DFT results

formula; symmetry; case; method; result
tetragonal Ga2AlSbAs2(100) slab; I-4m2; 4.1 Å thick film; r2SCAN; theoretical band gap Eg 1.36 eV
beta1-Cu3Al; Fm-3m; -; r2SCAN; "average DOS within approximately ±0.2 eV of the Fermi level 0.265 states/eV per atom; avg. Fermi velocity vF 12.04 10⁵ m/s"
InGaSe2; -; sheet; PBE; ionisation energy 5.90 eV
cattierite (cobalt disulfide); -; selenium on the sulfur site (Se_S), doped with 12.5% selenium; optB88-vdW; "average DOS within approximately ±0.4 eV of the Fermi level 0.600 states/eV per atom; degree of spin polarisation around EF 16.38 %; maximum spin magnetic moment on a single atom 0.806 μ_B"
monoclinic SnGeSb2Te5; Cm; -; r2SCAN; shortest interatomic distance d_min 2.763 Å
chalcopyrite silver indium selenide; I-42d; lead on the indium site (Pb_In), 1 of 8 replaced; HSE06; "total spin moment per cell 1 μ_B; maximum spin magnetic moment on a single atom 0.042 μ_B"
monoclinic NaMgBO3; C2/c; lead on the sodium site (Pb_Na), 1 of 6 replaced; PBEsol; "total spin moment per cell 1 μ_B; maximum spin magnetic moment on a single atom 0.152 μ_B"
trigonal Ga3P2As(11-20) slab; P3m1; 5.9 Å thick film; vdW-DF-cx; ionisation energy 5.20 eV